Simulation summary

## BaPt$_{2}$S$_{3}$ (#92), (101) slab, terminated by a half layer of Pt, with Ba beneath, from the bulk band edges
DFT-r2SCAN results
ionization energy: 3.96 eV

## C$_{17}$H$_{9}$Cl$_{2}$NO$_{3}$Pb (#2), (100) slab, H-terminated, with Cl beneath, from the bulk band edges
DFT-HSE06 results
ionization energy: 6.54 eV

## SnS (#36), (010) slab, Sn-terminated, with S beneath, from the bulk band edges
DFT-HSE06 results
ionization energy: 4.80 eV
experiment: SnS (Pnma): ionisation energy = 4.71 eV (single crystal, 300 K, XPS)

## KMgP (#129), (001) slab, K-terminated, with P beneath, from the bulk band edges
DFT-HSE06 results
ionization energy: 2.24 eV

## Pb$_{2}$ZrTiO$_{6}$ (#99), (110) slab, Pb$_{2}$O$_{2}$-terminated, with ZrTiO$_{4}$ beneath, from the bulk band edges
DFT-HSE06 results
ionization energy: 5.46 eV

## SeS$_{2}$ (#1), (100) slab, S-terminated, with S and S beneath, from the bulk band edges
DFT-HSE06 results
ionization energy: 6.20 eV

## MgBeSi$_{2}$P$_{4}$ (#82), (101) slab, Mg-terminated, with P and Si beneath, from the bulk band edges
DFT-r2SCAN results
ionization energy: 4.85 eV

## Ag$_{3}$NbSe$_{2}$S$_{2}$ (#35), (110) slab, terminated by a half layer of Ag, with Se beneath, from the bulk band edges
DFT-HSE06 results
ionization energy: 4.89 eV